DFT results

amorphous In-Ga-O with In:Ga = 1:2, Ga atom (bonded to 4 O; 3.92 Å from the defect) at an O vacancy holding one H (charge +1; as H on metal; the missing O was bonded to 1 In and 2 Ga; nearest metals Ga at 1.7 Å, In at 2.2 Å, Ga at 2.4 Å, In at 3.2 Å and Ga at 3.6 Å) / HSE06 on r²SCAN geometries (remark: such values missed their lab check; a learned potential made the glass) / ⁷¹Ga quadrupole coupling constant (C_Q): 19.0 MHz
(101)-oriented alpha-cristobalite SiO<sub>2</sub> with 4.9 Q3 Si-OH surface sites per nm², band of the bend of OH bonded to Hf and Si (one mode per cell) at the reacting site after the step O-HfBr3* + H → O-HfBr2* + HBr (earlier: HfBr4 binds at O-H and loses Br as HBr), 1.6 nm² supercell / rev-vdW-DF2 (remark: not checked against measurements; the product may have lower forms) / out-of-plane IR intensity per cell: 95 km/mol